Computed values

Within anisotropic Eliashberg theory in r2SCAN, hexagonal neodymium zinc germanide (Nd2Zn6Ge3) in P-62m, no. 189 is found to have a superconducting transition temperature from anisotropic Eliashberg theory with the r2SCAN functional of 0.0 K.

orthorhombic intermetallic Tb2Al in Pnma, no. 62 was studied in anisotropic Eliashberg theory in r2SCAN, where its superconducting transition temperature from anisotropic Eliashberg theory with the r2SCAN functional equals 1.4 K.